Formula & Symmetry & Case & Functional & Remark & Result \\
\hline
HBr adsorbed at the fluorinated (0001) face of α-Al2O3, 15.3 bridging F per square nanometre & - & coverage 0.73 × 10¹⁴ cm⁻², molecular state & RPA@PBEsol//r2SCAN+rVV10 & not checked against measurements & adsorption energy E_ads (negative = exothermic) -0.10 eV \\
α-GeTe & R3m & Mg on Ge's site & r2SCAN+rVV10 & - & QTAIM charge of the Mg atom with the defect in the 0 charge state 1.60 e \\
homogeneous gas reaction in which WF6 and BH3 swap ligands to yield WHF5 and BH2F & - & - & transition-state theory with Eckart tunneling on r2SCAN-D4//ωB97X-D3(BJ) (ωB97X-V for some structures) & not checked against measurements & log₁₀ of the second-order rate constant (cm³ molecule⁻¹ s⁻¹) in the infinite-pressure limit at 100 °C -16.2; log₁₀ of the second-order rate constant (cm³ molecule⁻¹ s⁻¹) in the infinite-pressure limit at 200 °C -15.4; log₁₀ of the second-order rate constant (cm³ molecule⁻¹ s⁻¹) in the infinite-pressure limit at 300 °C -14.9; log₁₀ of the second-order rate constant (cm³ molecule⁻¹ s⁻¹) in the infinite-pressure limit at 400 °C -14.5 \\
a-InGaZnO (In:Ga:Zn = 3:1:2) & - & In atom (bonded to 6 O; 2.66 Å from the defect) at interstitial H (charge +1; as a hydroxyl; nearest metals Zn at 2.3 Å, Zn at 2.3 Å, Zn at 2.5 Å, In at 2.6 Å and In at 2.7 Å) & LAK on r2SCAN geometries & such values missed their lab check, which had only other elements; a learned potential made the glass & C_Q (e²qQ/h) of ¹¹⁵In -115 MHz \\
diamond cubic Si & Fd-3m & C on Si's site next to interstitial F, charge 0, spin 1/2, about Cs symmetry, nucleus: Si with 1 F at 1.83 Å, 1 C at 1.95 Å and 2 Si at 2.38 to 2.39 Å, with the most spin & r2SCAN on HSE06 geometries & this charge is never the stable one; probably depends on the cell's size; the isotropic part lacks core polarization & ²⁹Si isotropic hyperfine coupling constant -144 MHz; ²⁹Si anisotropic hyperfine parameter b (with A∥ = a + 2b) -18.9 MHz \\
wurtzite AlN with Zn on 4.17% of the cation sites and Zr on 4.17% of the cation sites & - & stress-free, one quasi-random Al44Zn2Zr2N48 cell, single domain & r2SCAN & not checked against measurements & e33 1.60 C m⁻²; e31 -0.59 C m⁻²; e15 -0.31 C m⁻²; effective e31 of a clamped film -1.10 C m⁻² \\
CoSi2(001)/Pca2_1-Hf0.5Zr0.5O2(001)/CoSi2(001) junction in short circuit with Si termination of both electrodes & - & 8 cation planes thick, ordered alloy, fluorite-type CoSi2 strained to fit the film, abrupt single-domain model, polarization counted from cubic fluorite, with 1 O removed for each outermost cation at its top interface, polarized away from the top interface & RPBE on r2SCAN+rVV10 geometries & not checked against measurements; the electrode is strained by up to 5.1% & E⊥ in the film (normal to the film plane, negative if opposing P) 0.0 MV/cm \\
OH-terminated a-WO3 (4.1 OH/nm²) as a model for tungsten native oxide & - & reaction C3H9OSi* + H* → C3H10OSi at a full inhibitor layer of (dimethylamino)trimethylsilane (bound by SiMe3(NMe2) + H* → SiC3H9* + C2H7N; 2.7 per nm²), 1.46 nm² periodic slab model & transition-state theory on optB88-vdW//r2SCAN+rVV10 & r2SCAN+rVV10 missed its lab check on layers' densities and losses; no saddle was found; one patch of a glass that a learned potential made; the loss may only thin the layer & log10(net TOF / s⁻¹) at 150 °C, without competing reactions -12.2; log10(net TOF / s⁻¹) at 250 °C, without competing reactions -6.2; log10(net TOF / s⁻¹) at 350 °C, without competing reactions -2.1; log10(net TOF / s⁻¹) at 450 °C, without competing reactions 0.8 \\
zinc-blende InP & No. 216 & I_P, using elemental reference phases for the atomic chemical potentials & rev-vdW-DF2 with HSE06 band edges & not converged with the cell's size; not checked against measurements & defect formation energy E^f for a mid-gap Fermi level 0.87 eV; defect charge state q (EF at midgap) 2 e \\
free-standing (001) slab of monoclinic (P21/c) Hf0.5Zr0.5O2 with 12 cation layers & - & clean surfaces, Hf and Zr occupying alternate lattice planes & r2SCAN+rVV10 & this method missed its lab check & relaxation of the metal-layer spacing d_1,2 compared with the bulk crystal (first layer on the side with the higher vacuum energy level) 1.6 %; relaxation of the metal-layer spacing d_2,3 compared with the bulk crystal (first layer on the side with the higher vacuum energy level) 1.1 %; relaxation of the metal-layer spacing d_3,4 compared with the bulk crystal (first layer on the side with the higher vacuum energy level) 0.6 %; relaxation of the metal-layer spacing d_4,5 compared with the bulk crystal (first layer on the side with the higher vacuum energy level) 0.4 %; relaxation of the metal-layer spacing d_5,6 compared with the bulk crystal (first layer on the side with the higher vacuum energy level) 0.3 %; relaxation of the metal-layer spacing d_6,7 compared with the bulk crystal (first layer on the side with the higher vacuum energy level) 0.3 % \\
N2OSi2 & No. 36 & As_O, using elemental reference phases for the atomic chemical potentials & HSE06 & not checked against measurements & formation energy in the -1 charge state with the Fermi level at the valence band maximum 10.50 eV \\
the reaction Pt(CH3C(O)CHC(CH2)O)(acac)* → Pt(acac)* + CH3C(O)CHC(CH2)O* on Si-terminated PtSi(011) (axes b < a < c) & - & acac: acetylacetonate & optB88-vdW//rev-vdW-DF2 & the same calculation in rev-vdW-DF2 missed its lab check; the barrier may be far too high, as the path may not begin at the reactant's lowest pose & Ea from the adsorbed reactant 0.48 eV \\